CoSeBr (C2/m) by HISS → theoretical minimum vertical band gap 2.359 eV
Cs4Cu3AgO4 (cesium copper silver oxide) (Fmm2) by DFT (LDA) → ΔH_f -1.03 eV per atom